First-principles data

r2SCAN run on (113) tetragonal Al8CoSc2 surface (P4/mmm), no spin finished: work function = 4.43 eV
r2SCAN run on (111) tetragonal CoFe5 surface (P4/mmm) finished: work function = 4.35 eV
r2SCAN run on (101) orthorhombic La2NNi surface (Cmcm), no spin finished: work function = 2.37 eV
r2SCAN run on CoAl6 (Cmcm), (201) surface, no spin finished: work function = 4.22 eV
r2SCAN run on YVB4 (Pbam), (211) surface finished: work function = 3.90 eV
r2SCAN run on Pt3Si4 (C2/m), (10-1) surface finished: work function = 4.90 eV
r2SCAN run on (110) tetragonal Cu3Li2 surface (I4/mmm) finished: work function = 3.45 eV
r2SCAN run on (010) orthorhombic GaGeHf surface (Cmcm) finished: work function = 4.12 eV
r2SCAN run on (010) monoclinic HfN5Y5 surface (C2/m) finished: work function = 2.15 eV
r2SCAN run on (100) monoclinic Ca2Pd2Sn surface (C2/c) finished: work function = 3.01 eV
PBEsol run on (041) orthorhombic B4CrY surface (Pbam) finished: work function = 4.03 eV
r2SCAN+rVV10 run on (01-12) rhombohedral Co3Te8 surface (R-3) finished: work function = 4.81 eV
r2SCAN+rVV10 run on (0001) rhombohedral Bi3In3Se8 surface (R-3m) finished: work function = 4.92 eV
r2SCAN run on (001) orthorhombic Mo2W surface (Fmmm) finished: work function = 4.57 eV
r2SCAN run on (10-10) hexagonal BSb3Ti5 surface (P63/mcm) finished: work function = 4.27 eV
r2SCAN run on Hf2NiAl3 (R-3m), (11-20) surface finished: work function = 4.24 eV